| Formula | Case | Functional | Remark | Quadrupole coupling C_Q of ¹⁷O [MHz] |
|---|---|---|---|---|
| a-InGaZnO4 (cooling rate 270 K/ps) | O atom (bonded to 2 In and 2 Zn; 3.83 Å from the defect) at an O vacancy holding one H (charge +1; as H on metal; the missing O was bonded to 1 In, 1 Ga and 2 Zn; nearest metals Zn at 1.6 Å, In at 2.2 Å, Zn at 2.6 Å, Ga at 3.1 Å and In at 3.4 Å) | LAK on r²SCAN geometries | such values missed their lab check; a learned potential made the glass; includes a lasting rearrangement of the glass; the sign means little, as η is near 1 | -2.79 |